{"compound": "Br2Cl3Cs2ITh", "space_group": "Fmm2", "method": "r2SCAN", "average volume per atom [A^3/atom]": 40.2}
{"compound": "Cl6In2Zr", "space_group": "P-3m1", "method": "rVV10", "K0 [GPa]": 22}